Simulation summary

Compound; Symmetry; System; Method; Result
cubic Al8 As7 Sb1; F4̄3m; Er_Al, an ordered alloy, on the 16e site with 4 As neighbours at a mean 2.48 Å; r²SCAN; Bader charge on Er for defect charge state q = 0 1.74 e
zinc-blende ZnSe; F-43m; Er on Zn's site; r²SCAN; Bader charge on Er for defect charge state q = +1 1.86 e